{"compound": "Ti₅WCu₂", "space_group": "I4/mmm", "method": "PET-OMat-S (machine-learned potential)", "VRH shear modulus G [GPa]": 34.41, "polycrystalline Young's modulus (Hill) [GPa]": 94.66, "c11 [GPa]": 204.9, "c12 [GPa]": 74.26, "c13 [GPa]": 107.2, "c33 [GPa]": 155.8}
{"compound": "CsK₂Br₃", "space_group": "I4/mmm", "method": "SevenNet-l3i5 (machine-learned potential)", "VRH shear modulus G [GPa]": 3.99, "polycrystalline Young's modulus (Hill) [GPa]": 10.74, "energy relative to the P3̄m1 phase [meV/atom]": 18.70, "νH": 0.346, "isotropic aggregate VP [km/s]": 2.410, "polycrystalline transverse sound velocity [km/s]": 1.170}
{"compound": "Co₂Pt₂NiAl", "space_group": "P4mm", "method": "EAM (force field)", "remark": "doubtful: it relaxed to a cell whose proportions differ from the given one's by over 8%", "VRH shear modulus G [GPa]": 52.90, "polycrystalline Young's modulus (Hill) [GPa]": 142.1, "c11 [GPa]": 238.0, "c12 [GPa]": 89.84, "c13 [GPa]": 129.6, "c33 [GPa]": 183.8}
{"compound": "Ag₃In₂GaO₆", "space_group": "C2/m", "method": "PET-OMAD-S (machine-learned potential)", "VRH shear modulus G [GPa]": 35.97, "polycrystalline Young's modulus (Hill) [GPa]": 98.68, "maximum phonon frequency at Γ (simulation cell) [cm^-1]": 611.4, "mixing enthalpy with respect to R3̄m AgInO₂ and R3̄m AgGaO₂ [meV/atom]": 11.34, "νH": 0.372, "isotropic aggregate VP [km/s]": 4.924}